According to r2SCAN+SOC, a neutral Pt vacancy defect (VPt) (next to 3 Ge, 4 Pt and 2 Si) in Ge3Pt6Si (C2/m) (30-atom cell, chemical potentials of the pure elements) (remark: doubtful: it includes the strain energy of another functional's geometry) has a formation energy of 1.0 eV.
According to r²SCAN, a neutral As-on-Ni antisite in NiZnAs (F-43m) (24-atom cell) has a mean outward shift of the defect site's first shell of neighbours of 0.193 Å and a largest shift of a host atom of 0.210 Å.
At the HSE12 level, the (100) facet of Cd3S4Se2Zn3 (C2) (thickness t = 6.0 Å) shows an ionization energy of 6.7 eV.
At the GGA-PBEsol level, Na substituting for Sr (next to 12 Al and 4 Sr) in Sr3CaAl8 (P3m1) (1 in 9) shows a density of states within about 0.4 eV of the Fermi level of 0.482 states/eV per atom.